Simulation summary

| Compound | Space group | Case | Method | Remark | Result |
|---|---|---|---|---|---|
| Rb₂Se₂ | P6̄2m | - | r2SCAN+rVV10 with HSE06 band edges | only lower bounds | p type limit above valence band -0.24 eV |
| YAgSn₂Se₄ | P2/m | (101̄) slab, terminated by a half layer of AgSnSe₂ over YSnSe₂, from the bulk band edges | DFT-HSE06 | - | ionization potential 5.0 eV |